Calculated properties

Within r2SCAN, an ordered substitutional alloy with As occupying 1/8 of the Si sites in Si (space group Fd3̄m) (electrically neutral P4̄3m cell of Si₇As, shear loading along [112̄] on (111), fully relaxed apart from the imposed shear) is found to have a strain normal to the plane (at 21% shear strain) of 1.4 %, a strain normal to the plane (at 24.5% shear strain) of 1.2 %, a strain normal to the plane (at 28% shear strain) of 1.0 %, a strain normal to the plane (at 31.5% shear strain) of 0.6 %, a strain normal to the plane (at 35% shear strain) of 0.2 % and a strain normal to the plane (at 38.5% shear strain) of -0.2 %.